First-principles data

monoclinic Pd7Sn3 in #12, +2% biaxial strain parallel to (001) by r²SCAN+SOC -> density of states within about 0.2 eV of the Fermi level 0.409 states/eV per atom
monoclinic Ru2CuAl6 in #12, uniaxially strained by -1.2% along [100] by DFT (PBEsol) -> calculated band gap 0.00 eV
monoclinic Al4SSe5 in #12 by PET-OMAD-S (machine-learned potential) -> formation energy -0.77 eV/atom
Al3Te2Se2 in C2/m by DFT (PBEsol) -> elastic Debye temperature 284.5 K
β-SrGeP2O8, -1.2% biaxial strain parallel to (001) by GLLB-SC -> calculated band gap 7.59 eV
hexagonal MnWP2 in #194 by HSE06 hybrid DFT (remark: doubtful) -> volume 15.9 Å³/atom
tetragonal CdZnGe2As4 in #82, uniaxially strained by -0.8% along [001] by HSE06 hybrid DFT -> calculated smallest direct gap 0.712 eV, energy relative to the unstrained cell 0.302 meV/atom, uniaxial stress, positive in tension -0.498 GPa
trigonal Hg3SSe2 in #156, uniaxially strained by +2% along [0001] by GAM -> volume 31.6 Å³/atom
Ti2TaRh in Ama2 by r2SCAN meta-GGA -> density of states within about 0.2 eV of the Fermi level 1.022 states/eV per atom
tetragonal Sr2ZrPt3Sb4 in #115, -2.4% biaxial strain parallel to (001) by CHGNet 0.3.0 (machine-learned potential) (remark: doubtful: it relaxed to a cell whose proportions differ from the given one's by over 8%) -> volume 24.0 Å³/atom
rhombohedral Mn2Co5 in #166 by r2SCAN meta-GGA -> density of states within about 0.2 eV of the Fermi level 0.772 states/eV per atom, spin polarisation near the Fermi level -39.95 %, largest spin moment on one atom 3.295 μB
InAlAs2 in P3m1 by PET-OMat-S (machine-learned potential) -> volume 26.4 Å³/atom
Ca2TaO3 in Immm, at 8 GPa by revTPSS -> calculated band gap 0.00 eV
trigonal Sr2MgH6 in #164 by mBEEF (remark: doubtful) -> electron effective mass 0.45 m_e
C15 ZrZn2 in Fd-3m by DFT (PBEsol) -> formation energy -0.31 eV/atom [experimental value: formation enthalpy = -148 kJ/mol, or -0.512 eV/atom (298 K)]
ZrMoSn2S8 in C2/m, +1.2% uniaxial strain along [100] by PET-MAD-S 1.6 (machine-learned potential) -> energy relative to the unstrained cell 0.764 meV/atom, uniaxial stress, positive in tension 0.879 GPa
orthorhombic Ni5Al6 in #71 by HSE06 hybrid DFT -> volume 12.5 Å³/atom
trigonal Y3PSb2 in #164 by HSE06 hybrid DFT -> density of states within about 0.2 eV of the Fermi level 0.111 states/eV per atom, shear modulus (Hill average) 46.47 GPa, Young's modulus (Hill average) 114.6 GPa, elastic constant C11 126.8 GPa, elastic constant C12 36.87 GPa, elastic constant C13 49.34 GPa
cubic Ag7Ge in #225 by PET-OMAD-S (machine-learned potential) -> volume 16.7 Å³/atom
Ti7CoCu8 in Pmm2 by DFT (PBEsol) -> calculated band gap 0.00 eV
orthorhombic Sc3Ga2Al3P8 in #35, +1.6% biaxial strain parallel to (001) by r2SCAN meta-GGA -> longest distance from Al to its first shell of neighbours 2.400 Å, strain normal to the (001) plane -1.822 %
Ta2Si3 in C2/m by r2SCAN meta-GGA -> formation energy -0.27 eV/atom
L12 PtNi3, +2% biaxial strain parallel to (111) by DFT-LDA -> magnetic moment 0.57 μB/atom [experimental value: unstrained PtNi3 (Cu3Au type (L1_2), ordered, Pm-3m): saturation moment per atom = 0.38 μB (annealed, ordered; extrapolated to 0 K)]
hexagonal V4AuAlSi2 in #187 by DFT (PBEsol) -> elastic constant C33 213.6 GPa, elastic constant C44 91.81 GPa, Poisson's ratio (Hill average) 0.362
rhombohedral Pb7S2Se2Te3 in #166 by optB88-vdW -> calculated smallest direct gap 0.655 eV
rhombohedral TiW2Mo4Al in #166, R-3m configuration, 50% heteroatomic pairs by rMS-RPBEl -> calculated band gap 0.00 eV
MgCo2B2 in I4/mmm by MACE-MPA-0 (machine-learned potential) -> formation energy -0.26 eV/atom
monoclinic PbTi3O7 in #11, uniaxially strained by +1.5% along [010] by r2SCAN meta-GGA -> volume 12.3 Å³/atom
Sr2Mg2ZnAu3Al4 in Cm, on the lattice of Sr2Mg2ZnAu3Ga4 by r2SCAN meta-GGA -> calculated band gap 0.00 eV
tetragonal USbBi in #129, +3.6% biaxial strain parallel to (100) by r²SCAN+SOC -> magnetic moment 0.66 μB/atom
rhombohedral Hf2Zr2C3O in #166, under an applied pressure of 15 GPa by r2SCAN meta-GGA -> volume 11.9 Å³/atom
tetragonal TaAsS in #129 by RPA@r²SCAN -> formation energy -0.39 eV/atom